First-principles data

According to HSE03, CuFeBr2I2 (space group P1) has a hole effective mass (harmonic mean over directions) of 2.229 m_0 and a largest local spin magnetic moment μ_spin of 3.918 Bohr magnetons.

At the GLLB-SC level, SbNO (space group Cc) shows a hole effective mass (harmonic mean over directions) of 3.662 m_0.

According to SCAN, Pb3Mg2S4Se (space group R3m) has a hole effective mass (harmonic mean over directions) of 0.227 m_0.

At the mBJ level, SiGe4 (space group R-3m) (at 3 GPa) shows a hole effective mass (harmonic mean over directions) of 0.146 m_0.

At the WC level, Pb2ZrSnO6 (space group Pmm2) (-1% biaxial strain in the (001) plane) (remark: doubtful) shows a hole effective mass (harmonic mean over directions) of 1.227 m_0.

According to vdW-DF-cx, C14H8S6 (space group P21/c) (at a pressure of 3 GPa) has a hole effective mass (harmonic mean over directions) of 1.776 m_0.

According to LDA, CSe2 (space group Cmce) (at a pressure of 4 GPa) has a hole effective mass (harmonic mean over directions) of 0.356 m_0, a Hill-averaged shear modulus G_H of 12.25 GPa, a Young's modulus (Voigt–Reuss–Hill average) of 32.42 GPa and a Poisson's ratio (Voigt–Reuss–Hill average) of 0.323.

At the HSE level, CsNiIrCl6 (space group P312) (remark: doubtful) shows a hole effective mass (harmonic mean over directions) of 3.006 m_0.

According to LAK, BaLaPSe (space group R3m) has a hole effective mass (harmonic mean over directions) of 0.720 m_0.

According to GGA-PBEsol, MgTiN2 (space group P3m1) (remark: doubtful) has a hole effective mass (harmonic mean over directions) of 0.493 m_0.

At the LDA level, Mg3Cd2ZnSe6 (space group P3m1) shows a hole effective mass (harmonic mean over directions) of 0.384 m_0.

According to r2SCAN+rVV10+SOC, Ga2Te2ClBr (space group Cm) (on the lattice of Al2Te2ClBr) has a hole effective mass (harmonic mean over directions) of 0.438 m_0.